First-principles data

DFT-r2SCAN predicts that a neutral In vacancy in chalcopyrite AgInSe2 (space group I-42d) (32-atom cell) has an average outward displacement of the defect's nearest neighbors of -0.160 angstrom and a maximum change in position of a host atom of 0.237 angstrom.